Calculated properties

r2SCAN + Boltzmann transport with a constant relaxation time run on Lu7Pd2Te2 [Imm2, orthorhombic], r2SCAN structure, axes a < c < b (remark: this method missed its lab check on Hall coefficients for a constant mean free path; so anisotropic that a polycrystal's value can lie far from the mean) finished: weak-field ordinary Hall coefficient at 295 K with the magnetic field along the a axis = 0.374 ×10⁻¹⁰ m³/C, ordinary low-field Hall coefficient R_H for B ∥ b at 295 K (negative for electrons) = -4.03 ×10⁻¹⁰ m³/C, initial slope dρ_H/dB of the ordinary Hall resistivity at 295 K for B ∥ c (negative if electron-like) = -2.83 ×10⁻¹⁰ m³/C, ordinary ⟨R_H⟩ (295 K, B → 0, orientation average) = -2.16 ×10⁻¹⁰ m³/C
HSE06 + Boltzmann transport with a constant relaxation time run on YPtGe2 [Immm, orthorhombic], r2SCAN structure, axes a < b < c (remark: the same calculation in r2SCAN missed its lab check on Hall coefficients for a constant mean free path; so anisotropic that a polycrystal's value can lie far from the mean) finished: weak-field ordinary Hall coefficient at 295 K with the magnetic field along the a axis = 11.7 ×10⁻¹⁰ m³/C, ordinary low-field Hall coefficient R_H for B ∥ b at 295 K (negative for electrons) = 3.33 ×10⁻¹⁰ m³/C, initial slope dρ_H/dB of the ordinary Hall resistivity at 295 K for B ∥ c (negative if electron-like) = 7.55 ×10⁻¹⁰ m³/C, ordinary ⟨R_H⟩ (295 K, B → 0, orientation average) = 7.51 ×10⁻¹⁰ m³/C
HSE06 + Boltzmann transport with a constant mean free path run on Mg3Pt [P63cm, hexagonal], r2SCAN structure (remark: the same calculation in r2SCAN missed its lab check; may not be converged) finished: weak-field ordinary Hall coefficient at 295 K with the magnetic field along the a axis = 0.835 ×10⁻¹⁰ m³/C, initial slope dρ_H/dB of the ordinary Hall resistivity at 295 K for B ∥ c (negative if electron-like) = -0.223 ×10⁻¹⁰ m³/C, ordinary ⟨R_H⟩ (295 K, B → 0, orientation average) = 0.482 ×10⁻¹⁰ m³/C